compound; symmetry; theory; result
KS2Y; R-3m, No. 166; r2SCAN+rVV10; "density 3.13 g/cm^3; decomposition energy (negative if stable) -213 meV/atom; cohesive energy per atom 5.06 eV per atom"
CrMgO4; Cmcm, No. 63; r2SCAN+U; "density 3.22 g/cm^3; decomposition energy (negative if stable) -82 meV/atom"